First-principles data

crystal  space group  system  theory  remark  result
Li₂HPO₃·H₂O  P2₁/c  interstitial hydrogen  r²SCAN+rVV10 with HSE06 band edges  -  transition level (-1/+1) above Ev 4.38 eV; transition level (-1/+1) below Ec 3.53 eV
KHfS₂F  P2₁/m  vacancy on the potassium sublattice  r²SCAN with HSE06 band edges  further charges may be stable  zero-phonon transition energy for electron capture by the q = 0 defect 2.04 eV; Franck–Condon relaxation energy on electron trapping by the 0 charge state 0.98 eV; average phonon energy ⟨ħω⟩ for electron trapping at a defect of charge 0 26 meV; Huang–Rhys factor (lower bound) for electron capture in the 0 charge state 37.5; classical electron capture barrier for charge state 0 0.29 eV; vertical emission energy for radiative electron capture by the 0 state 1.07 eV
AgHg₂InS₄  I-42m  (101) surface plane, terminated by half a plane of Ag, with S beneath, from the bulk band edges  hybrid DFT (HSE06)  -  CBM depth below vacuum 5.40 eV
NaTi₅Se₈  C2/m  (010) surface plane, NaTi₅Se₈-terminated, with NaTi₅Se₈ beneath  DFT (r2SCAN)  -  site-projected magnetic moment of the outermost Ti atoms 0.64 μB
GaAlP2  R3m  Ho on Ga's site, in the growth that favours it most  r²SCAN with HSE06 band edges  -  E_form at the VBM (q = 0) 2.39 eV; E_form at the VBM (q = -1) 4.96 eV; E_form at the VBM (q = -2) 7.81 eV
CaP2O6  Cc  C on O's site, site 4a at 0.11 0.1 0.54, in the growth that favours it most  r²SCAN with HSE06 band edges  -  ΔHf (EF = E_VBM + Eg/2) 4.00 eV
burpalite (Na₂CaZrSi₂O₇F₂)  -  phosphorus incorporated on the silicon sublattice, site 4e, (x, y, z) = (0.1, 0.12, 0.67), μ limit with the lowest defect E_form  r²SCAN with HSE06 band edges  further charges may be stable  ΔHf (EF = E_VBM + Eg/2) -0.04 eV
Sr3Cr2MoO9  P-3m1  (10-10) surface, ending in half a plane of O over SrCrO, 2 O and SrMoO, from the bulk band edges  hybrid DFT (HSE06)  -  CBM depth below vacuum 3.88 eV
CsCoCl3·2H2O  Pcca  (100) surface, ending in H over Cl, from the bulk band edges  hybrid DFT (HSE06)  -  ionization energy 7.36 eV
CsLiHgS2  Cmme  Ba on Cs's site  r²SCAN+rVV10 with HSE06 band edges  -  unpaired electron count at charge +1 0.00; unpaired electron count at charge 0 1; unpaired electron count at charge -1 0.00
cubic Sc2O3  Ia-3  F on O's site next to N on O's site  hybrid DFT (HSE06)  -  binding energy of the complex (Fermi level in the middle of the gap, > 0 is attractive) 0.34 eV; binding energy of the complex (Fermi level at the conduction band minimum, > 0 is attractive) -0.21 eV; binding energy of the complex (neutral defects, > 0 is attractive) 3.43 eV
SrIr₂P₂  P3₂21  (10-11) surface plane, terminated by half a plane of SrIr, with P beneath  DFT (r2SCAN)  -  WF 3.66 eV